{"compound": "InGaZnO₄ (amorphous)", "system": "O atom (bonded to 1 In and 3 Zn; 2.65 Å from the defect) at interstitial H (charge -1; as a hydroxyl; nearest metals Zn at 2.4 Å, Ga at 2.4 Å, Zn at 2.5 Å, In at 2.7 Å and In at 2.8 Å)", "method": "r2SCAN meta-GGA", "remark": "not checked against measurements; a learned potential made the glass; metals trap two of the electrons, and in HSE06 such forms are almost never as stable as charge +1; without the cell's charged background, about 0.2 eV higher per unit of positive charge; with the core hole its sign may differ", "initial-state O 1s binding-energy shift (relative to its element's mean in the defect-free film) [eV]": -0.12, "initial-state O 1s binding-energy shift (relative to the same atom without the defect) [eV]": -0.05}